Relaxed structures from a DFT study of N on As's site at the B core of the 90° Shockley partial in BAs (F-43m)

They can include metastable forms and reference structures, such as a clean host or a free molecule. Learned potentials proposed many of the starting structures, and made any amorphous part.

The defect in the dipole's cell (As287B288N, charge -2), relaxed in r2SCAN:
576
Lattice="16.5858 -16.6472 0.0114 18.557 16.6472 -0.0169 0 0 13.5337" pbc="T T T"
As 17.344 -14.204 0.031
B 19.255 -13.494 0.029
As 13.292 -11.444 0.018
As 19.162 -11.422 0.02
B 15.243 -10.735 0.021
B 21.078 -10.701 0.014
As 9.283 -8.682 0.014
As 15.206 -8.651 0.015
As 21.047 -8.647 0.01
B 17.165 -7.962 0.015
As 17.182 -5.885 0.015
As 22.993 -5.912 0.003
B 24.939 -5.258 0.015
B 7.258 -5.169 0.009
B 13.26 -5.161 0.008
B 19.146 -5.199 0.012
As 24.974 -3.206 0.021
As 7.193 -3.076 0.005
As 13.339 -3.068 0.008
As 19.23 -3.125 0.013
B 3.219 -2.433 0.029
B 15.356 -2.408 0.013
B 21.202 -2.446 0.005
As 32.373 -0.373 -0.003
As 15.572 -0.335 0.027
B 17.556 0.349 0.016
B 1.017 0.355 0.05
As 17.766 2.422 0.016
As 30.006 2.368 0.016
As 6.5 2.489 0.012
N 12.037 2.589 0.049
B 25.829 3.006 0.004
B 13.62 3.066 0.024
B 19.766 3.112 0.014
B 31.947 3.125 0.013
As 25.849 5.124 -0.001
As 14.007 5.174 0.011
As 19.88 5.187 0.01
B 27.843 5.84 0
B 15.978 5.864 0.009
B 21.867 5.868 0.011
As 16.028 7.943 0.007
As 10.255 7.985 -0.009
As 21.902 7.955 0.007
B 12.195 8.641 0.003
B 17.978 8.646 0.005
B 23.873 8.65 0.007
As 12.188 10.675 0.009
As 17.969 10.723 0.004
As 23.859 10.748 0.003
B 14.108 11.379 -0.008
B 19.91 11.425 0.005
As 19.84 13.504 0.007
B 15.95 14.181 -0.004
B 26.919 -2.586 0.062
As 3.009 -0.339 0.078
B 6.772 0.397 0.088
As 27.225 -0.584 0.286
B 11.66 0.906 0.267
B 10.001 0.663 0.942
B 11.315 3.211 1.401
As 9.377 2.578 1.478
B 10.281 -5.118 1.647
As 10.303 -2.996 1.583
As 29.48 -0.55 1.569
As 11.239 5.258 1.64
B 7.369 5.972 1.644
As 14.417 -14.217 1.717
B 16.344 -13.5 1.72
As 16.243 -11.427 1.712
As 22.048 -11.395 1.696
B 12.26 -10.783 1.708
B 18.179 -10.729 1.71
As 12.238 -8.67 1.7
As 18.142 -8.657 1.706
As 23.937 -8.645 1.68
B 8.291 -7.965 1.706
B 14.212 -7.962 1.707
B 20.084 -7.959 1.703
B 25.879 -8.001 1.693
As 25.877 -5.971 1.703
As 14.229 -5.864 1.705
As 20.101 -5.894 1.703
As 8.292 -5.838 1.695
B 27.812 -5.33 1.724
B 16.214 -5.189 1.707
B 22.051 -5.213 1.698
As 4.246 -3.106 1.722
As 16.296 -3.108 1.711
As 22.124 -3.145 1.702
B 29.708 -2.577 1.69
B 24.079 -2.486 1.712
B 6.202 -2.366 1.731
B 18.289 -2.425 1.706
B 12.368 -2.299 1.65
As 18.488 -0.353 1.706
As 24.257 -0.402 1.698
As 12.723 -0.198 1.725
B 20.5 0.334 1.694
B 33.245 0.344 1.701
B 14.692 0.368 1.729
As 26.745 2.311 1.737
As 14.801 2.434 1.675
As 20.736 2.405 1.697
As 3.653 2.454 1.715
B 28.879 2.975 1.7
B 16.796 3.128 1.677
B 22.78 3.064 1.7
B 5.529 3.196 1.692
As 28.832 5.114 1.693
As 16.943 5.192 1.696
As 22.856 5.157 1.698
B 24.859 5.828 1.705
B 13.142 5.949 1.692
B 18.912 5.886 1.697
As 24.877 7.949 1.697
As 13.159 7.977 1.698
As 18.956 7.962 1.697
B 15.086 8.66 1.697
B 20.918 8.657 1.697
As 15.071 10.716 1.696
As 20.907 10.742 1.697
B 16.993 11.42 1.695
B 22.863 11.453 1.697
As 16.92 13.488 1.693
B 18.833 14.199 1.697
As 18.629 16.292 1.708
As 27.814 -3.311 1.752
B 26.233 0.281 1.811
B 3.981 0.375 1.778
As 6.049 -0.266 1.873
As 9.872 -0.203 3.004
B 8.396 3.284 3.233
B 9.411 -2.276 3.279
As 12.031 2.485 3.303
As 8.343 5.298 3.308
B 10.274 5.923 3.347
As 17.341 -14.204 3.413
B 19.252 -13.492 3.413
As 13.285 -11.452 3.4
As 19.159 -11.425 3.402
B 15.239 -10.741 3.401
B 21.079 -10.719 3.395
As 9.28 -8.685 3.396
As 15.205 -8.657 3.397
As 21.044 -8.662 3.393
B 11.25 -7.95 3.385
B 17.164 -7.966 3.397
B 22.975 -7.976 3.379
As 17.183 -5.889 3.395
As 22.979 -5.934 3.389
As 11.257 -5.828 3.366
B 24.918 -5.3 3.389
B 19.146 -5.199 3.395
B 7.311 -5.109 3.397
B 13.246 -5.136 3.388
As 24.948 -3.271 3.401
As 30.634 -3.199 3.412
As 19.231 -3.126 3.395
As 7.302 -2.969 3.391
As 13.298 -3.026 3.39
B 26.863 -2.601 3.431
B 3.2 -2.435 3.406
B 15.335 -2.399 3.402
B 21.198 -2.442 3.395
As 21.395 -0.369 3.405
As 32.288 -0.379 3.364
As 2.979 -0.341 3.424
As 15.546 -0.33 3.439
B 23.38 0.285 3.422
B 30.261 0.297 3.357
B 1 0.354 3.406
B 11.807 0.414 3.434
B 17.547 0.351 3.41
As 17.753 2.423 3.379
As 23.723 2.351 3.422
As 29.973 2.373 3.382
As 6.504 2.556 3.382
B 25.817 3.005 3.447
B 13.968 3.14 3.396
B 19.76 3.112 3.379
B 31.931 3.114 3.383
As 25.843 5.121 3.417
As 14.058 5.209 3.385
As 19.881 5.19 3.386
B 27.841 5.836 3.392
B 16.004 5.893 3.39
B 21.872 5.872 3.386
As 10.267 7.965 3.366
As 16.042 7.959 3.389
As 21.91 7.965 3.385
B 12.198 8.638 3.391
B 17.985 8.656 3.389
B 23.889 8.668 3.386
As 12.186 10.67 3.404
As 17.969 10.728 3.388
As 23.887 10.782 3.383
B 14.099 11.39 3.394
B 19.907 11.427 3.387
As 19.829 13.503 3.387
B 15.938 14.183 3.384
As 26.644 -0.588 3.583
B 6.942 0.56 3.694
B 8.587 0.562 4.394
As 9.204 2.525 4.925
As 10.292 -2.994 5.035
B 11.133 3.182 5.029
B 7.383 5.951 5.029
As 14.397 -14.221 5.1
B 16.333 -13.508 5.103
As 16.236 -11.433 5.096
As 22.05 -11.392 5.091
B 12.28 -10.751 5.09
B 18.175 -10.736 5.095
As 12.251 -8.654 5.079
As 18.136 -8.664 5.09
As 23.943 -8.658 5.063
B 8.288 -7.971 5.089
B 14.218 -7.951 5.083
B 20.077 -7.971 5.086
B 25.884 -8.008 5.073
As 25.875 -5.972 5.084
As 14.233 -5.859 5.078
As 20.089 -5.908 5.087
As 8.291 -5.846 5.085
B 27.806 -5.303 5.102
B 16.216 -5.189 5.085
B 22.033 -5.236 5.083
B 10.274 -5.119 5.062
As 27.787 -3.271 5.116
As 22.094 -3.18 5.088
As 4.228 -3.123 5.087
As 16.3 -3.113 5.085
B 24.036 -2.567 5.095
B 29.65 -2.498 5.096
B 6.163 -2.368 5.083
B 18.287 -2.423 5.083
B 12.336 -2.333 5.117
As 24.298 -0.544 5.112
As 29.461 -0.41 5.098
As 18.481 -0.348 5.089
B 20.452 0.342 5.079
B 33.215 0.341 5.08
B 3.859 0.371 5.125
B 14.575 0.374 5.147
As 26.983 2.334 5.112
As 14.874 2.441 5.094
As 20.707 2.412 5.08
As 3.658 2.46 5.089
B 16.844 3.122 5.085
B 22.733 3.089 5.083
B 28.953 3.079 5.094
B 5.548 3.212 5.087
As 11.182 5.232 5.058
As 16.955 5.196 5.082
As 22.84 5.171 5.083
As 28.878 5.166 5.081
B 24.842 5.847 5.089
B 13.122 5.903 5.079
B 18.92 5.886 5.081
As 13.147 7.954 5.083
As 18.96 7.962 5.079
As 24.87 7.956 5.081
B 15.082 8.648 5.081
B 20.921 8.653 5.079
As 15.067 10.706 5.082
As 20.905 10.737 5.077
B 16.989 11.423 5.079
B 22.858 11.441 5.075
As 16.918 13.496 5.081
B 18.836 14.201 5.08
As 18.631 16.293 5.079
As 5.811 -0.284 5.174
As 12.498 -0.246 5.236
B 27.525 0.297 5.153
As 8.688 -0.264 6.403
As 11.269 -5.853 6.749
B 9.138 -2.325 6.664
As 26.614 -0.585 6.746
B 23.327 0.286 6.742
B 8.364 3.257 6.667
As 8.332 5.282 6.72
As 17.345 -14.206 6.796
B 19.262 -13.498 6.796
As 13.286 -11.447 6.786
As 19.163 -11.428 6.787
B 15.238 -10.735 6.788
B 21.08 -10.712 6.781
As 9.279 -8.688 6.782
As 21.043 -8.661 6.778
As 15.202 -8.65 6.781
B 11.253 -7.964 6.768
B 17.161 -7.964 6.782
B 22.977 -7.982 6.762
As 17.176 -5.888 6.781
As 22.977 -5.941 6.771
B 24.917 -5.315 6.787
B 7.258 -5.171 6.776
B 13.261 -5.167 6.774
B 19.138 -5.201 6.779
As 24.939 -3.285 6.788
As 30.624 -3.19 6.784
As 7.194 -3.078 6.77
As 13.339 -3.08 6.774
As 19.216 -3.127 6.781
B 26.844 -2.598 6.801
B 3.22 -2.429 6.794
B 15.353 -2.412 6.777
B 21.181 -2.443 6.774
As 21.353 -0.367 6.768
As 32.314 -0.37 6.783
As 3.004 -0.337 6.838
As 15.57 -0.338 6.79
B 30.346 0.287 6.806
B 1.005 0.353 6.808
B 6.757 0.393 6.845
B 17.549 0.35 6.776
As 23.702 2.347 6.756
As 17.78 2.423 6.78
As 29.99 2.362 6.79
As 6.51 2.487 6.777
As 12.067 2.557 6.798
B 25.809 2.984 6.771
B 19.767 3.115 6.778
B 31.933 3.121 6.782
B 13.998 3.18 6.78
As 25.839 5.11 6.768
As 14.074 5.23 6.777
As 19.881 5.19 6.776
B 27.836 5.832 6.77
B 10.258 5.942 6.753
B 16.016 5.906 6.774
B 21.866 5.87 6.777
As 10.258 7.972 6.758
As 16.049 7.968 6.773
As 21.902 7.957 6.774
B 12.192 8.645 6.775
B 23.874 8.649 6.774
B 17.991 8.662 6.771
As 12.179 10.687 6.783
As 17.974 10.734 6.77
As 23.86 10.747 6.769
B 14.097 11.399 6.767
B 19.914 11.433 6.77
As 19.841 13.509 6.772
B 15.933 14.189 6.77
B 11.608 0.577 7.06
B 9.96 0.566 7.761
As 9.342 2.538 8.306
B 10.28 -5.122 8.416
As 10.305 -3.003 8.357
B 12.385 -2.343 8.449
B 7.378 5.958 8.419
As 14.418 -14.217 8.482
B 16.344 -13.5 8.484
As 16.243 -11.427 8.477
As 22.055 -11.401 8.467
B 12.257 -10.785 8.476
B 18.179 -10.731 8.476
As 12.236 -8.672 8.467
As 18.14 -8.66 8.472
As 23.941 -8.657 8.451
B 8.289 -7.969 8.474
B 14.209 -7.962 8.476
B 20.081 -7.965 8.469
B 25.887 -8.022 8.472
As 25.881 -5.99 8.473
As 14.225 -5.864 8.477
As 20.093 -5.9 8.469
As 8.29 -5.841 8.463
B 27.796 -5.285 8.49
B 16.209 -5.191 8.475
B 22.04 -5.224 8.463
As 22.102 -3.157 8.465
As 27.791 -3.241 8.499
As 4.249 -3.104 8.487
As 16.288 -3.111 8.48
B 24.052 -2.505 8.468
B 29.69 -2.507 8.48
B 6.206 -2.366 8.498
B 18.275 -2.425 8.475
As 29.379 -0.469 8.478
As 24.166 -0.41 8.457
As 12.731 -0.273 8.529
As 18.45 -0.348 8.481
B 20.429 0.338 8.466
B 33.248 0.344 8.465
B 3.983 0.374 8.543
B 14.694 0.366 8.493
As 26.739 2.28 8.494
As 14.89 2.44 8.474
As 20.709 2.407 8.475
As 3.666 2.454 8.485
B 28.876 2.964 8.472
B 16.848 3.126 8.474
B 22.756 3.072 8.47
B 5.549 3.192 8.47
B 11.182 3.307 8.492
As 28.829 5.104 8.464
As 16.956 5.198 8.469
As 22.846 5.16 8.468
As 11.209 5.305 8.469
B 24.855 5.82 8.473
B 13.143 5.938 8.468
B 18.919 5.89 8.468
As 24.875 7.944 8.465
As 13.159 7.976 8.467
As 18.961 7.966 8.465
B 15.088 8.663 8.464
B 20.921 8.66 8.464
As 15.07 10.72 8.462
As 20.909 10.745 8.463
B 16.993 11.424 8.461
B 22.865 11.454 8.463
As 16.92 13.493 8.459
B 18.834 14.201 8.461
As 18.63 16.293 8.468
As 6.051 -0.266 8.64
B 26.177 0.257 8.552
As 9.86 -0.235 9.8
B 22.974 -7.979 10.144
As 11.256 -5.83 10.137
B 9.409 -2.295 10.059
B 23.289 0.287 10.143
B 30.378 0.293 10.106
As 29.998 2.364 10.146
B 31.941 3.122 10.15
B 8.411 3.265 10.053
As 8.349 5.288 10.094
As 17.344 -14.204 10.176
B 19.255 -13.492 10.179
As 13.291 -11.448 10.166
As 19.161 -11.425 10.168
B 15.243 -10.738 10.167
B 21.08 -10.721 10.162
As 9.279 -8.688 10.164
As 15.206 -8.656 10.165
As 21.044 -8.664 10.159
B 11.249 -7.952 10.154
B 17.164 -7.966 10.164
As 17.18 -5.89 10.163
As 22.976 -5.939 10.152
B 24.918 -5.313 10.151
B 19.141 -5.202 10.161
B 7.31 -5.112 10.165
B 13.246 -5.142 10.173
As 24.933 -3.29 10.151
As 30.641 -3.195 10.161
As 19.22 -3.13 10.162
As 7.301 -2.974 10.161
As 13.299 -3.036 10.185
B 26.837 -2.596 10.22
B 3.203 -2.434 10.171
B 15.334 -2.401 10.177
B 21.182 -2.447 10.158
As 21.336 -0.371 10.155
As 32.345 -0.368 10.157
As 2.987 -0.341 10.189
As 15.542 -0.33 10.215
B 1.01 0.355 10.167
B 11.805 0.402 10.205
B 17.535 0.351 10.193
As 23.705 2.348 10.179
As 17.745 2.424 10.186
As 12.032 2.478 10.227
As 6.512 2.555 10.185
B 25.818 2.983 10.206
B 13.969 3.135 10.161
B 19.753 3.115 10.172
As 25.843 5.109 10.185
As 14.056 5.205 10.161
As 19.878 5.192 10.161
B 27.84 5.83 10.159
B 10.271 5.929 10.173
B 16.003 5.89 10.16
B 21.869 5.875 10.158
As 10.266 7.969 10.17
As 16.042 7.956 10.155
As 21.908 7.967 10.155
B 12.196 8.649 10.159
B 17.985 8.654 10.156
B 23.888 8.667 10.154
As 12.185 10.688 10.161
As 17.971 10.727 10.153
As 23.886 10.78 10.15
B 14.104 11.395 10.159
B 19.909 11.427 10.153
As 19.833 13.503 10.152
B 15.947 14.188 10.152
As 26.603 -0.592 10.424
B 6.948 0.558 10.475
B 8.589 0.549 11.186
As 24.276 -0.551 11.708
As 12.253 -8.654 11.846
As 23.942 -8.648 11.831
B 22.036 -5.235 11.844
B 10.276 -5.12 11.834
As 22.093 -3.183 11.846
As 10.291 -2.996 11.813
B 24.036 -2.565 11.835
B 29.676 -2.501 11.846
As 29.542 -0.403 11.812
B 33.279 0.344 11.843
As 9.261 2.501 11.76
As 28.883 5.165 11.846
B 7.378 5.96 11.799
As 13.146 7.954 11.846
As 18.955 7.958 11.849
As 24.871 7.957 11.847
B 15.081 8.64 11.846
B 20.917 8.651 11.848
As 15.073 10.697 11.841
As 20.903 10.735 11.844
B 16.994 11.417 11.845
B 22.856 11.44 11.842
As 16.929 13.49 11.841
B 18.845 14.2 11.847
As 14.412 -14.22 11.865
B 16.341 -13.504 11.869
As 16.241 -11.43 11.862
As 22.047 -11.388 11.862
B 12.285 -10.75 11.856
B 18.177 -10.732 11.861
As 18.138 -8.661 11.857
B 8.289 -7.97 11.856
B 14.221 -7.954 11.854
B 20.079 -7.968 11.851
B 25.879 -7.984 11.852
As 25.878 -5.952 11.855
As 14.236 -5.864 11.853
As 20.091 -5.907 11.852
As 8.291 -5.845 11.853
B 27.814 -5.299 11.868
B 16.218 -5.189 11.855
As 27.807 -3.268 11.883
As 4.228 -3.124 11.855
As 16.303 -3.113 11.857
B 6.163 -2.37 11.853
B 18.29 -2.425 11.856
B 12.325 -2.3 11.912
As 18.483 -0.351 11.868
B 20.46 0.341 11.854
B 3.863 0.37 11.897
B 14.57 0.372 11.912
As 26.996 2.33 11.89
As 14.775 2.434 11.902
As 20.715 2.413 11.857
As 3.65 2.46 11.86
B 16.786 3.123 11.889
B 22.742 3.089 11.852
B 28.968 3.077 11.853
B 5.535 3.213 11.864
As 11.202 5.185 11.887
As 16.94 5.19 11.857
As 22.843 5.172 11.851
B 24.845 5.847 11.854
B 13.115 5.908 11.852
B 18.911 5.882 11.854
As 18.665 16.296 11.853
As 5.819 -0.287 11.95
As 12.505 -0.179 12.021
B 27.573 0.29 11.982
B 11.274 3.077 12.124
As 8.715 -0.259 13.179
B 9.137 -2.324 13.438
B 8.341 3.272 13.426
B 11.257 -7.962 13.535
B 22.983 -7.96 13.527
As 11.271 -5.852 13.518
As 30.648 -3.217 13.525
As 21.429 -0.376 13.51
B 23.467 0.293 13.484
B 30.424 0.294 13.506
As 23.747 2.361 13.513
As 8.327 5.295 13.483
B 10.255 5.96 13.521
